DFT results

K₂ScCuI₆ in No. 225 | GGA-PBE | calculated smallest direct gap: 1.804 eV
AgTlI2 in I4/mcm, +1% biaxial strain in the (001) plane | GGA-PBEsol | εzz (z normal to the (001) plane): -0.928 %